{"compound": "Sn2TiBa3O9", "space_group": "P-3m1", "method": "PET-MAD-S 1.6 (machine-learned potential)", "remark": "without LO-TO splitting", "maximum zone-center phonon frequency (no LO-TO splitting) [cm⁻¹]": 746}